Computed values

We ran PBE+D3(BJ) on the (100) face of Ga3As2Sb (I-4m2) (6.2 Å film) (remark: doubtful: it includes the strain energy of another functional's geometry) and found that its surface energy is 0.77 J/m².
We ran PET-MAD-S 1.6 (machine-learned potential) on the (010) face of HfMoP2 (Imm2) (6.8 Å film) and found that its surface energy is 2.29 J/m².
We ran GGA-PBE on the (100) face of Sr2HfTiO6 (I4/m) (11.3 Å film) and found that its surface energy is 1.00 J/m².
When the (100) face of WMo (Cmmm) (9.4 Å film) is calculated with PET-MAD-S 1.6 (machine-learned potential), the surface energy is 3.84 J/m².
When the (010) face of SnGeTe2 (Cm) (4.3 Å film) is calculated with GGA-PBE (remark: doubtful: it includes the strain energy of another functional's geometry), the surface energy is 0.15 J/m².
We ran PET-OMat-S (machine-learned potential) on the (100) surface of WSnO4 (Cmmm) (13.6 Å film) and found that its surface energy is 1.71 J/m².
When the (110) face of MoC (F-43m) (6.6 Å film) is calculated with PET-OMat-S (machine-learned potential), the surface energy is 1.53 J/m².
We ran GGA-PBE on the (010) face of Ag2Se (Cmcm) (15.5 Å film) (remark: doubtful: it includes the strain energy of another functional's geometry) and found that its surface energy is 0.11 J/m².